HfZrCl$_8$ [P2, no. 3] by MACE-MPA-0+D3(BJ) (machine-learned potential) → formation energy -2.04 eV per atom